DFT results

[DFT (r2SCAN)] interfacial Zr in the Al(111)/Ti-TiN(111) coincidence interface (Ti-terminated TiN), substitutional on Al (3.6 Å from the interface plane, one solute per 0.90 nm²), 13:12 commensurate cells, misorientation 16.1°, TiN strains -1.7% and -1.7% (remark: not checked against measurements; an idealized interface, with no sites tried inside the TiN; may depend on the cell's size): E_seg relative to a substitutional site in bulk Al (negative if bound) = 0.14 eV